First-principles data

Formula; Space group; Case; lab value; Functional; Remark; Work function Φ [eV]
C14 TiZn2; -; (10-10) surface plane, 4.3-Å-thick slab; -; DFT (r2SCAN); doubtful; 4.22
Hf2ZrTaS8; C2/m; sheet, 2 layers; -; HSE06+D3(BJ); -; 5.21
Ru3Rh; Imm2; (100) surface, 4.0 Å film; -; DFT-PBEsol; -; 4.58
Ba4CaAg; No. 123; (110) surface plane, 11.6-Å-thick slab; -; DFT (r2SCAN); -; 2.29
Co2Pd2Ni5; -; (100) thin film, thickness ≈ 10 Å, indices referred to the ordered cell, Pt substituted for the outermost Co; -; DFT-PBEsol; -; 5.18
Hf5Ru4Co; P4/mmm; (110) surface, 4.5 Å film; -; DFT-PBEsol; -; 4.21
BaAu4As2; No. 12; (100) surface plane, 12.0-Å-thick slab; -; DFT-PBEsol; -; 3.74
Bi3SeS3; No. 11; (010) surface plane, 3.8-Å-thick slab; -; hybrid DFT (HSE06); -; 4.57
MgTiTa; No. 129; (110) surface plane, 9.2-Å-thick slab; -; DFT-PBEsol; -; 4.19
full-Heusler TiMn2Ge; -; (110) surface plane, 8.2-Å-thick slab; -; DFT-PBEsol; doubtful; 4.50
La2Ni2Ga; No. 127; (100) surface plane, 7.2-Å-thick slab; -; DFT (LDA); -; 2.78
Ca5PdAu4; No. 123; (110) surface plane, 7.5-Å-thick slab; -; hybrid DFT (HSE06); -; 2.87
Ca2Mg6Y; No. 191; (10-10) surface plane, 7.9-Å-thick slab; -; DFT (r2SCAN); -; 3.40
Hf2PdSi2; No. 12; (100) surface plane, 8.9-Å-thick slab; -; DFT-PBEsol; -; 4.25
Ni4Zn3Ge; No. 139; (100) surface plane, 7.7-Å-thick slab; -; DFT (r2SCAN); -; 4.67
Ti8Ir2Ga; No. 12; (110) surface plane, 4.1-Å-thick slab; -; DFT (LDA); -; 2.99
TiNbGe; P4/nmm; (101) surface, 9.7 Å film; -; WC; -; 2.73
TiPdGe; No. 187; (11-20) surface plane, 10.6-Å-thick slab; -; DFT (LDA); -; 4.70
CrIr2; No. 63; (001) surface plane, 6.4-Å-thick slab; -; DFT-PBEsol; -; 5.28
PdCu4Zn5; No. 123; (110) surface plane, 6.3-Å-thick slab; -; r²SCAN+D3(BJ); doubtful: the cells may differ in a second way, such as a distortion that only some of them made, so their differences needn't come from the stated change; 4.70
hcp ruthenium; No. 194; (10-11) surface plane, 4.1-Å-thick slab; Ru (hcp, P63/mmc): work function 4.8 eV (polycrystal); hybrid DFT (HSE06); -; 5.05
BaPdZnAl; R3m; (11-20) surface, 10.9 Å film; -; DFT (r2SCAN); -; 2.72
Ca2PtAu; No. 38; (010) surface plane, 5.8-Å-thick slab; -; MS-PBEl; -; 2.97
Nb3WMo8; No. 71; (001) surface plane, 4.7-Å-thick slab; -; DFT (r2SCAN); -; 3.90